formula & space group & system & theory & remark & result \\
\hline
α-quartz O$_2$Si & - & P$_{Si}$–F$_{O}$, charge 0, C1 symmetry, local vibrational mode: the 2nd highest of 3, mainly a stretch of Si-F, in a phonon gap & HSE06 at r2SCAN's lattice & its lab check passed, but had no case like this & harmonic wavenumber 958 cm-1 \\
Si(100)-(2×1), with one NH2 and one H on each dimer, and every NH2 on the same side of the row & - & band of the symmetric N-H stretch of NH2 bonded to Si (4 modes per cell), 1.2 nm² cell & DFT (PBEsol) & - & harmonic wavenumber (intensity-weighted mean) 3390 cm-1 \\
β-Si$_3$N$_4$(0001) with surface densities of 6.0 nm⁻² for NH$_2$ and 6.0 nm⁻² for NH & - & band of the C-H stretch of CH3 bonded to N (the 2nd highest in wavenumber of 3 such; 3 modes per cell) at the reacting site after the step N-H* + SiMe2(NMe2)2 → N-SiMe(NMe2)2* + CH4, simulation cell of 1.5 nm² & r2SCAN+rVV10 & such values missed their lab check in r2SCAN+rVV10; the product may have lower forms & harmonic wavenumber (intensity-weighted mean) 2976 cm-1; anharmonic wavenumber (Morse estimate) 2846 cm-1; harmonic wavenumber with D in place of H 2195 cm-1 \\
2H-S$_2$W & - & N$_{S}$–Cl$_{S}$, 2H polytype, at the measured lattice, charge 0, C3v symmetry, local vibrational mode: the 3rd highest of 3, mostly of atoms other than the defect's N, in a phonon gap & RPBE & its lab check passed, but had no case like this & harmonic wavenumber 195 cm-1 \\
alpha-Ge & - & N$_{Ge}$ defect, at the measured lattice, charge +1, Td symmetry, local vibrational mode: the only one, 3-fold degenerate & DFT (PBEsol) & - & harmonic wavenumber (64-site cell, one k-point) 380 cm-1 \\
OH-terminated α-Al$_2$O$_3$(0001) with 15.3 bridging OH nm⁻² & - & band of the O-H stretch of weakly hydrogen-bonded OH bonded to two Al and Mo (one mode per cell) at the reacting site after the step O-H* + O-MoF5* → (O)2MoF4* + HF (earlier: MoF6 binds at O-H and loses F as HF), simulation cell of 1.4 nm² & DFT (PBEsol) & such values missed their lab check in r2SCAN+rVV10; the product may have lower forms & harmonic wavenumber 3612 cm-1 \\
gaseous Sn(NH2)⁻ & - & triplet, anion of: amidotin & ωB97X-D3(BJ) & - & harmonic wavenumber (mode 1 of 6 in ascending order) 456 cm-1; harmonic wavenumber (mode 2 of 6 in ascending order) 544 cm-1; harmonic wavenumber (mode 3 of 6 in ascending order) 688 cm-1; harmonic wavenumber (mode 4 of 6 in ascending order) 1553 cm-1; harmonic wavenumber (mode 5 of 6 in ascending order) 3495 cm-1; harmonic wavenumber (mode 6 of 6 in ascending order) 3583 cm-1 \\
hydroxyl-terminated monoclinic HfO$_2$($\bar{1}$11) with 2.3 terminal and 2.3 bridged OH per nm² & - & band of the bend of OH bonded to two Hf (the 2nd highest in wavenumber of 4 such; one mode per cell) at the reacting site after the step O-H* + Hf(OMe)4 → O-Hf(OMe)3* + MeOH, simulation cell of 1.3 nm² & DFT (PBEsol) & such values missed their lab check in r2SCAN+rVV10; the product may have lower forms & harmonic wavenumber 986 cm-1 \\
bixbyite In$_2$O$_3$ & Ia$\bar{3}$ & Mo$_{In}$–C$_{O}$, charge +1, C1 symmetry, local vibrational mode: the only one, mainly a stretch of Mo-C & PBEsol at r2SCAN's lattice & its lab check passed, but had no case like this & harmonic wavenumber 957 cm-1 \\
4H-CSi & - & H$_{i}$–O$_{C}$, 4H polytype, charge +1, C1 symmetry, local vibrational mode: the 3rd highest of 4, a bend or wag of H across its bonds to Si and Si & RPBE at r2SCAN's lattice & the structure may be metastable in r2SCAN; may lie within the host's longitudinal optical band & harmonic wavenumber 1004 cm-1 \\
wurtzite GaN & - & H$_{i}$–Al$_{Ga}$, charge -1, Cs symmetry, local vibrational mode: the 3rd highest of 6 & RPBE at r2SCAN's lattice & - & harmonic wavenumber 1247 cm-1 \\
(110) face of zinc-blende ZnS covered with one H$_2$S per outermost zinc atom, with one in three molecules dissociated into SH and H & - & band of the torsion of SH bonded to Zn (mixed with the torsion of SH2 bonded to Zn; the lower in wavenumber of 2 such; one mode per cell), simulation cell of 1.2 nm² & DFT (PBEsol) & - & harmonic wavenumber 452 cm-1 \\
gaseous RhOCl⁻ & - & quartet, anion of: chlorooxorhodium & ωB97X-D3(BJ) & - & harmonic wavenumber (mode 1 of 4 in ascending order) 119 cm-1; harmonic wavenumber (mode 2 of 4 in ascending order) 121 cm-1; harmonic wavenumber (mode 3 of 4 in ascending order) 291 cm-1; harmonic wavenumber (mode 4 of 4 in ascending order) 855 cm-1 \\
2H-AlN & - & N$_{i}$–Hf$_{Al}$, charge -2, Cs symmetry, local vibrational mode: the 2nd highest of 3, mostly of atoms other than the defect's N & RPBE at r2SCAN's lattice & - & harmonic wavenumber (72-site cell, one k-point) 1005 cm-1 \\
(2×1)-reconstructed Si$_{0.5}$Ge$_{0.5}$(100) surface with each dimer atom capped by a single H & - & band of the skeletal bend at Mo bonded to Cl, two O and Si (mixed with the Mo-Cl stretch of Cl bonded to Mo; one mode per cell) at the reacting site after the step Si-H* + MoO2Cl2 → Si-MoO2Cl* + HCl, simulation cell of 1.2 nm² & DFT (PBEsol) & one random arrangement of the alloy; the product may have lower forms & harmonic wavenumber 317 cm-1 \\